Simulation summary

r²SCAN+rVV10 run on BiLuSr2O6 [P2_1/c, #14] finished: bulk elastic modulus = 139 GPa
HSEsol run on Ga2TeSe4 [I4/m] finished: V/N = 25.5 Å3/atom
r²SCANh run on Sb3AsTe6 [R3m, #160] finished: V/N = 32.6 Å3/atom
HSE06 hybrid DFT run on BaGaAlS4 [Fddd] finished: calculated direct band gap = 4.17 eV, calculated band gap in the presence of spin-orbit coupling = 4.14 eV
r2SCAN meta-GGA run on La4Cu3O4S4 [I-42m] finished: V/N = 17.8 Å3/atom
r²SCAN+rVV10 run on TaNb2W2 [I4/mmm] finished: calculated energy band gap = 0.00 eV
r²SCAN+rVV10 run on PbHf2C [P6_3/mmc, #194] finished: shear modulus of elasticity = 87 GPa, elastic modulus = 215 GPa
r2SCAN meta-GGA run on Lu2Si2O7 [P4_32_12, #96], neutral vacant Si site, under silicon-rich conditions finished: E_form = 13.08 eV